Calculated properties

[transition-state theory on optB88-vdW//r²SCAN+rVV10] amorphous HfO2 with 6.7 OH/nm², Ge2H6 adsorbed, simulation cell cross-section 1.19 nm² (remark: not checked against measurements; one patch of a glass that a learned potential made): Arrhenius activation energy of molecular desorption at 250 °C = 0.58 eV, lg(k_des/s⁻¹), molecular desorption, T = 150 °C = 8.5, lg(k_des/s⁻¹), molecular desorption, T = 250 °C = 9.9, lg(k_des/s⁻¹), molecular desorption, T = 350 °C = 10.7, lg(k_des/s⁻¹), molecular desorption, T = 450 °C = 11.3
[transition-state theory on optB88-vdW//r²SCAN+rVV10] pristine Ru(0001), tetrakis(dimethylamido)hafnium adsorbed on a full inhibitor layer of diethyl disulfide (bound by Et2S2 → 2 C2H5S*; 2.5 per nm²), less one molecule per cell,, simulation cell cross-section 1.57 nm² (remark: not checked against measurements; with estimated vibrations): Arrhenius activation energy of molecular desorption at 250 °C = 1.24 eV, lg(k_des/s⁻¹), molecular desorption, T = 150 °C = 8.8, lg(k_des/s⁻¹), molecular desorption, T = 250 °C = 11.6
[transition-state theory on r²SCAN+rVV10] pristine Cu(111), reaction Ru(dmpd)2 → Ru(dmpd)* + dmpd* (Ru(dmpd)2 = bis(2,4-dimethylpentadienyl)ruthenium) at a full inhibitor layer of butanethiol (bound by BuSH → C4H9S* + ½ H2; 6.1 per nm²), at a gas pressure of 10 Pa, in a 1.48 nm² simulation cell (remark: not checked against measurements; a surface atom is drawn up, over an unknown barrier; from a constrained structure, not a true saddle; with estimated vibrations): log10 of the prefactor of the reaction from the adsorbed state in s⁻¹ at 250 °C = 14.4, log10 of the first-order rate constant for reaction of the adsorbed species, in s⁻¹, at 250 °C = -27.9
[transition-state theory on rev-vdW-DF2//r²SCAN+rVV10] bare W(110), reaction WCl5 → WCl4* + Cl* at a full inhibitor layer of aniline (bound by aniline → C6H6N* + ½ H2; 2.7 per nm²), less one molecule per cell,, 1.48 nm² cell, gas at 10 Pa (remark: not checked against measurements; an upper limit; with estimated vibrations): log₁₀ of the net reaction rate per surface site (s⁻¹) at 250 °C, side reactions ignored = 4.1, log₁₀ of the net reaction rate per surface site (s⁻¹) at 400 °C, side reactions ignored = 4.0, log₁₀ of the net reaction rate per surface site (s⁻¹) at 550 °C, side reactions ignored = 4.0
[transition-state theory on rev-vdW-DF2//r²SCAN+rVV10] clean TiN(100) surface, tricarbonyl(trimethylenemethane)ruthenium adsorbed on a full inhibitor layer of pinacolborane (bound by HBpin → HBpin*; 2.2 per nm²), less one molecule per cell,, at a gas pressure of 10 Pa, in a 1.78 nm² simulation cell (remark: not checked against measurements; its electronic state is in doubt; the inhibitors move aside, over an unknown barrier; with estimated vibrations): log10(θ) at adsorption-desorption equilibrium for the intact molecule, 250 °C, reactions ignored = -5.5
[r²SCAN+rVV10] amorphous SiO2 with 4.1 OH/nm², tricarbonyl(trimethylenemethane)ruthenium adsorbed on a full inhibitor layer of phenol (bound by phenol + OH* → C6H5O* + H2O; 4.1 per nm²), simulation cell cross-section 1.45 nm² (remark: one patch of a glass that a learned potential made; the slab has a lower form): minimum C(molecule)–H(inhibitor) distance = 2.65 Å, z-position of the precursor Ru relative to the top heavy atom of the undisturbed layer = 0.7 Å, sum of the Bader net atomic charges over the adsorbed molecule = -0.01 e